r2SCAN+U gives the (10$\bar{1}$) surface plane of Ga$_{2}$V$_{2}$O$_{7}$ [C2/c] (2 O termination above V (out of GaV), Ga (out of GaV) and O) a local moment on the vanadium atoms nearest the surface of 0.72 Bohr magnetons. DFT-r2SCAN gives the (101) surface of TmCoSn [Pnma] (ending in TmSn over Tm) (remark: 4f moments left out) a local moment on the cobalt atoms nearest the surface of 1.61 Bohr magnetons. DFT-r2SCAN gives the (10-11) face of BCo4Tb [P6/mmm, #191] (terminated by a half layer of Tb, with Co beneath) (remark: 4f moments left out) a local moment on the cobalt atoms nearest the surface of 1.89 Bohr magnetons. DFT-r2SCAN gives the (001) surface plane of WMnB [Pnma] (Mn termination above B) a local moment on the manganese atoms nearest the surface of 3.88 Bohr magnetons. DFT-r2SCAN predicts that the (100) surface plane of Ni$_{8}$Ge [I4/mmm] (half a plane of Ni$_{2}$Ge termination above 3 Ni) has a local moment on the nickel atoms nearest the surface of 0.76 Bohr magnetons. DFT-r2SCAN predicts that the (010) surface plane of Mn$_{2}$SnS$_{4}$ [Cmmm] (half a plane of SnS$_{2}$ termination above Mn$_{2}$S$_{2}$) has a local moment on the manganese atoms nearest the surface of 4.30 Bohr magnetons. r2SCAN+U predicts that the (101) surface plane of Sr$_{2}$MnMoO$_{6}$ [I4/m] (half a plane of Mn termination above O) has a local moment on the manganese atoms nearest the surface of 3.69 Bohr magnetons. DFT-r2SCAN gives the (001) surface plane of CoIr [I4$_{1}$/amd] (CoIr termination above CoIr) a local moment on the cobalt atoms nearest the surface of 2.13 Bohr magnetons.